AgIrZn2 (I-4m2) by r2SCAN-L → volume per atom 14.9 Å^3/atom